Simulation summary

- Rh2Ru4NbTa in P4/mmm: PET-OMat-S (machine-learned potential) bulk modulus B0 251 GPa
- ZnCo2Ge2 in P-3m1: DFT-PBEsol bulk modulus B0 158 GPa
- Al2IClBr4 in P1: HSE06+D3(BJ) bulk modulus B0 21 GPa
- AgMgCa in I4mm: PET-OMat-S (machine-learned potential) bulk modulus B0 40 GPa